formula, symmetry, theory, energy width ΔE of the hyperbolic window [eV], mean imaginary part of the interband dielectric function from 800 to 2500 nm
Ru3Th7, #186, DFT-r2SCAN, 0.00, 77
Rh2NbTi3, #123, DFT-r2SCAN, 0.00, 52
AlCoV, #63, DFT-r2SCAN, 0.00, 42
Ca2AgGa2, C2/m, DFT-r2SCAN, 0.00, 32
GaPd3La, #74, DFT-r2SCAN, 0.00, 37
SnIn6Mg, #123, DFT-r2SCAN, 0.00, 82
Ir3VCa2, #194, DFT-r2SCAN, 0.00, 40
Sc3NiAl5, P-62m, DFT-r2SCAN, 0.00, 32
PdAl6, Cmcm, DFT-r2SCAN, 0.00, 86
Sn2GaIn6, #12, DFT-r2SCAN, 0.00, 90
Cu3Sb2, #72, DFT-r2SCAN, 0.00, 35
Y2SeBr2, R-3m, r2SCAN+rVV10, 1.38, 5.0
ZrScCS, #187, DFT-r2SCAN, 0.47, 3.5
GaRh2Si, #123, DFT-r2SCAN, 0.00, 33
ZnAl14Si, Amm2, DFT-r2SCAN, 0.00, 115
Ca3Mg7Pd4, C2/m, DFT-r2SCAN, 0.00, 46